Calculated properties

Within r²SCAN, IrPd2Zn3 (Cmmm, No. 65) is found to have a crystal density of 12.11 g/cm³, a cohesive energy of 3.79 eV/atom and a D(EF) of 0.16 per eV per atom.

Within r²SCAN, Al2O3: the α-Al2O3(0001) surface with 1 C, 1 F, 1 O and 1 H added, structure 6f44d2 is found to have a relative energy (starting structure = 0) of -8.77 eV.

Ba3Al2Si2 (Immm) was studied in PBEsol, where its crystal density equals 4.11 g/cm³ and its D(EF) equals 0.58 per eV per atom.

F–Si(O)(O)–O–Si–Br dimers at +0.5% strain was studied in Quantum ESPRESSO (PBE, equivalent core), where its O 1s BE shift equals -0.04 eV and its Si 2p XPS shift of the right-hand atom equals 1.62 eV.

Ca2CeO4 (Pbam) was studied in r²SCAN, where its shear modulus equals 55 GPa and its E-modulus equals 143 GPa.

ordered Rb0.5Na0.5AlSn0.5Si0.5 (P4/nmm, No. 129) was studied in r²SCAN, where its crystal density equals 3.28 g/cm³, its cohesive energy equals 2.97 eV/atom and its D(EF) equals 0.183 per eV per atom.

Within r²SCAN, CeNiGa2 (Cmcm, No. 63) is found to have a net spin moment of 0.01 Bohr magnetons per atom.

a (111)-oriented Co15Ni8B6 surface (Fm-3m, No. 225) was studied in RPBE, where its RPBE adsorption energy of N equals -0.63 eV, its RPBE adsorption energy of O equals -0.11 eV and its RPBE adsorption energy of N relative to that of O equals -0.52 eV.